Simulation summary

According to r²SCAN+rVV10, ε-Ti2N (space group P42/mnm) has a net magnetic moment of 0.00 μB per atom.
According to r²SCAN+rVV10, NaInI4 (sodium tetraiodoindate) (space group Pmn21) has a net magnetic moment of 0.00 μB per atom.
According to DFT-r2SCAN, AcRu2In2B (space group Cmcm) has a net magnetic moment of 0.00 μB per atom.
According to DFT-r2SCAN, KSn3SbTe5 (space group Cm) has a net magnetic moment of 0.00 μB per atom.
At the r²SCAN+rVV10 level, ZrPb (space group Fm-3m) shows a net magnetic moment of 0.00 μB per atom.
At the DFT-PBEsol level, Pd2GaAl (space group Fm-3m) shows a net magnetic moment of 0.00 μB per atom.
At the DFT-PBEsol level, LiGa2VN4 (space group I-42m) shows a net magnetic moment of 0.00 μB per atom.
According to DFT-r2SCAN, Cu3Te2 (space group P4mm) has a net magnetic moment of 0.00 μB per atom.
According to r²SCAN+rVV10, CrO3 (chromium trioxide) (space group Cmcm) has a net magnetic moment of 0.00 μB per atom.
According to r²SCAN+rVV10, Cs2Pd2WS4 (space group C222) has a net magnetic moment of 0.00 μB per atom.
According to DFT-r2SCAN, ZrPd2Ge2 (space group I4/mmm) has a net magnetic moment of 0.00 μB per atom.
According to DFT-r2SCAN, L12 TaCo3 (space group Pm-3m) has a net magnetic moment of 0.46 μB per atom.
At the DFT-r2SCAN level, PbBiSe2 (space group R-3m) shows a net magnetic moment of 0.00 μB per atom.
At the r²SCAN+rVV10 level, TlNdSe2 (space group R-3m) (remark: 4f moments left out) shows a net magnetic moment of 0.00 μB per atom.
According to r²SCAN+rVV10, BaSn(BO3)F (space group Pm) has a net magnetic moment of 0.00 μB per atom.
At the DFT-PBE level, Li3Pt2Bi (space group P-4m2) shows a net magnetic moment of 0.00 μB per atom.
According to DFT-r2SCAN, α-magnesium silver antimonide has a net magnetic moment of 0.00 μB per atom.
According to DFT-r2SCAN, LiTaO2 (space group P63/mmc) has a net magnetic moment of 0.00 μB per atom.
At the DFT-PBEsol level, CaCu5-type lanthanum pentanickel (remark: the magnetic order is undecided) shows a net magnetic moment of 0.21 μB per atom.
At the DFT (LDA) level, BaMg2PdPt (space group I4mm) shows a net magnetic moment of 0.00 μB per atom.
According to r²SCAN+rVV10, ZnB2N2 (space group R-3m) has a net magnetic moment of 0.00 μB per atom.
At the r²SCAN+rVV10 level, YZnSi (space group P-6m2) shows a net magnetic moment of 0.00 μB per atom.
According to DFT-r2SCAN, NaCaPdH6 (space group F-43m) has a net magnetic moment of 0.00 μB per atom.
At the r²SCAN+rVV10 level, NaYI3 (space group P6322) shows a net magnetic moment of 0.00 μB per atom.